First-principles data

According to r2SCAN, RuTaO4 in I4_1md has a density of states within about 0.4 eV of the Fermi level of 0.222 states/eV per atom, a spin polarisation near the Fermi level of -43.13 % and a largest spin moment on one atom of 0.665 μB.
At the LDA level, Sr2IrRhN2 in Pmmm shows a formation energy of -0.77 eV per atom.
At the PET-OMat-S (machine-learned potential) level, MgFeF6 in R-3 (+2.4% biaxial strain in the (0001) plane, other dimensions held) (remark: without LO-TO splitting) shows a highest zone-center phonon frequency of 518 cm⁻¹.
At the r2SCAN level, PdPt2In3 in P-3m1 shows a formation energy of -0.52 eV per atom.
According to HSE06, ordered MgSe0.5Te0.5 in I-42d ((001)-plane biaxial strain: -2.4%) has a calculated smallest direct gap of 3.354 eV.
At the PET-OMat-S (machine-learned potential) level, Cs2H2FCl3 in Fmm2 (+1.2% uniaxial strain along [100]) shows a volume of 29.7 Å³ per atom.
According to PET-OMat-S (machine-learned potential), M'-type gadolinium orthotantalate (shear strain of +4.5% between the [010] and [100] directions) has an energy relative to the unstrained cell of 5.160 meV/atom and a shear stress of 2.811 GPa.
At the rVV10 level, TiV2S4Se2 in P-3m1 (remark: without LO-TO splitting) shows a highest zone-center phonon frequency of 382 cm⁻¹.
According to DSH, K2AcSbS4 in P2/m has a calculated smallest direct gap of 2.769 eV.
At the WC level, BaGaSi in P-6m2 shows a density of states within about 0.4 eV of the Fermi level of 0.488 states/eV per atom.
According to r2SCAN, Ba2Rh4Ga2AsP in Amm2 has a mean distance from P to its 4 nearest neighbours of 2.304 Å.
According to PET-OMAD-S (machine-learned potential), RuIr3 in Pmmm has a shear modulus (Hill average) of 259.3 GPa, a Young's modulus (Hill average) of 631.3 GPa, a Poisson's ratio (Hill average) of 0.217, a longitudinal speed of sound in a polycrystal of 5.948 km/s, a transverse speed of sound in a polycrystal of 3.575 km/s and an elastic Debye temperature of 490.0 K.
At the MACE-MPA-0 (machine-learned potential) level, Zn4SnSe5 in I4/mmm (at the lattice parameters of Cd4SnSe5) (remark: without LO-TO splitting) shows a highest zone-center phonon frequency of 154 cm⁻¹.
At the PBEsol level, Cd3HgSTe3 in P3m1 (uniaxially strained by -0.5% along [11-20]) shows an energy relative to the unstrained cell of 0.062 meV/atom and a uniaxial stress, positive in tension of -0.145 GPa.
At the PBEsol level, Mo3Rh2Cu3 in P-4m2 shows a lowest optical phonon at the zone centre (negative if imaginary) of 113.1 cm⁻¹, a resistivity from phonons at 300 K (in the basal plane) of 33.78 μΩ cm, a resistivity from phonons at 300 K (along c) of 39.68 μΩ cm, an electron-phonon coupling constant λ of 0.546 and an electrons' mean free path at 300 K of 3.502 nm.
At the PBEsol level, delafossite YCuO2 in R-3m (+2% uniaxial strain along [11-20]) shows a volume of 15.2 Å³ per atom.
According to r2SCAN, AgCu2SbTe4 in I-42m has a volume of 29.5 Å³ per atom.
According to r2SCAN, Mg2Zn3Se2Te3 in R3m has a mean electron effective mass of 0.19 electron masses.
According to AM05, Ga2NAs in R3m (under an applied pressure of 12 GPa) has a density of states within about 0.2 eV of the Fermi level of 0.123 states/eV per atom.
At the LDA level, Ga6NPSb4 in Pmm2 shows a density of states within about 0.4 eV of the Fermi level of 0.112 states/eV per atom.
According to AM05, CsAuZnSe2 in Cmme (shear strain of +3.38% between the [001] and [100] directions) has a calculated band gap of 1.74 eV.
At the HSE06 level, NaLiSrBr4 in Cm (at 4 GPa) shows a calculated smallest direct gap of 5.634 eV.
According to PBEsol, SrPb3S4 in R-3m (uniaxially strained by -0.5% along [1-100]) (remark: without LO-TO splitting) has a highest zone-center phonon frequency of 246 cm⁻¹.
According to Stillinger-Weber (force field), wurtzite zinc monoselenide in P6_3mc (shear strain of +1.8% between the [11-20] and [1-100] directions) has an energy relative to the unstrained cell of 0.632 meV/atom and a shear stress of 0.504 GPa.
At the r2SCAN level, TaSn3S5Te3 in Pm (remark: doubtful: it includes the strain energy of another functional's geometry) shows a formation energy of -0.46 eV per atom.
According to PBEsol+D3(BJ), Pb3SiO8 in Immm has a calculated band gap of 0.00 eV.
According to r2SCAN, CrSn4 in Im-3m has a density of states within about 0.2 eV of the Fermi level of 0.491 states/eV per atom, a spin polarisation near the Fermi level of 44.80 % and a largest spin moment on one atom of 3.216 μB.
At the PBEsol level, KInCl2 in R-3m shows a hole mass (harmonic mean over directions) of 2.578 m_e, an elastic constant C11 of 7.95 GPa, an elastic constant C12 of 4.67 GPa, an elastic constant C13 of 9.57 GPa and an elastic constant C33 of 44.54 GPa.
At the LDA (VWN) level, CaIrGaAl in R3m shows a density of states within about 0.2 eV of the Fermi level of 0.397 states/eV per atom and a mean Fermi velocity of 5.428 10⁵ m/s.
At the r2SCAN+rVV10+SOC level, CuGa4AlTe8 in P-42m shows a mean electron effective mass of 0.33 electron masses.
At the PBEsol level, ordered Mg0.5Zn0.5Se in P-4m2 (under an applied pressure of 1 GPa) shows a volume of 23.8 Å³ per atom.
At the rVV10 level, ScGeSbS4 in R3m shows a formation energy of -0.95 eV per atom.